DFT results

Crystal, Space group, System, Functional, Result
SrCaMg₂In₄, R-3m, -, r²SCAN, orbital-resolved DOS at E_F for Sr 4d (eV⁻¹ per Sr atom) 0.46; orbital-resolved DOS at E_F for Ca 3d (eV⁻¹ per Ca atom) 0.39; orbital-resolved DOS at E_F for In 5s (eV⁻¹ per In atom) 0.049; orbital-resolved DOS at E_F for In 5p (eV⁻¹ per In atom) 0.34
Sr₂LaSnSe₅, Cmc2₁, -, r2SCAN+rVV10, mean Bader atomic volume of strontium 20.2 Å^3; mean Bader atomic volume of lanthanum 22.1 Å^3; mean Bader atomic volume of tin 21.7 Å^3; mean Bader atomic volume of selenium 35.3 Å^3
C₈H₂₀BNaO₄, P2₁2₁2, -, r2SCAN+rVV10, K/G 2.78; longitudinal elastic wave velocity (v_l) 3.64 km/s; shear sound velocity 1.79 km/s; average sound velocity 2.01 km/s; Debye temperature T_D 286 K; amorphous limit of the lattice thermal conductivity 0.92 W m-1 K-1
InSn₃Se₆, P2₁/m, -, HSE06, calculated energy gap 0.0 eV
Sc₃MgN, Pm, -, r²SCAN, total magnetic moment per atom 0.1 μ_B/atom
Hf3CTe, Cmcm, -, r²SCAN, 5d orbital population per Hf atom (occupied states) 3.1; normalized first moment of the occupied Hf 5d projected density of states about E_F -2.94 eV; 2p orbital population per C atom (occupied states) 3.3; normalized first moment of the occupied C 2p projected density of states about E_F -3.92 eV; 5s orbital population per Te atom (occupied states) 1.6; normalized first moment of the occupied Te 5s projected density of states about E_F -13.57 eV
EuRhIn, Pnma, -, r²SCAN, d ln M/d ln V 0.06; bulk modulus B 77.3 GPa
CsKCoCl₄, P2₁/m, -, r2SCAN+U+rVV10 shifted to the HSE06 gap, refractive index for 589 nm light polarised at an angle of 37° to the a-axis 1.67; RI at 589 nm (along b) 1.67; index of refraction at 589 nm for light polarized 14° from the c-axis 1.68
Sm₅Ir₃, P4/ncc, 193Ir nuclear gamma resonance (NGR) spectrum, r²SCAN, average isomer shift relative to Ir metal 2.43 mm/s
Li₃Sc₂US₆, C2/m, -, r²SCAN, volume per atom 19 A^3/atom
NaCe2Se4, I-42d, -, r²SCAN, formation energy -1.9 eV per atom
BaAgZn₂, Pmmn, -, r²SCAN, calculated energy gap 0.0 eV